We ran r²SCAN+rVV10 on a neutral Mg vacancy (site 1 of 3) in Mg₅NiO₆ (C2/m) (36-site supercell) and found that its total spin magnetic moment of the cell is 4 Bohr magnetons and its maximum spin magnetic moment on a single atom is 1.396 Bohr magnetons.
When a substitutional Zn impurity at the Fe site in FeMnAl₂ (P4/mmm) (1 out of 8) is calculated with GAM (remark: doubtful: the result may owe much to the strain of another method's geometry), the total spin magnetic moment of the cell is 38.89 Bohr magnetons and the maximum spin magnetic moment on a single atom is 3.498 Bohr magnetons.
When a neutral Br vacancy (6-fold site) in Tl₅Br₃I₂ (C2/m) (30-site supercell) is calculated with TASK, the total spin magnetic moment of the cell is 1 Bohr magnetons and the maximum spin magnetic moment on a single atom is 0.033 Bohr magnetons.
We ran r²SCAN+rVV10 on a substitutional Ca impurity at the W site in Ba₂WO₅ (Pnma) (1 out of 4) and found that its total spin magnetic moment of the cell is 2 Bohr magnetons and its maximum spin magnetic moment on a single atom is 0.607 Bohr magnetons.